r²SCAN gives CoIrZn$_2$ in I4/mmm, no. 139 a largest atomic moment of 1.87 μB, a magnetisation of 0.00 T, a size of the spin polarisation at Fermi level of 0.00 % and a lead of parallel spins over the best other order of -41 meV per magnetic atom.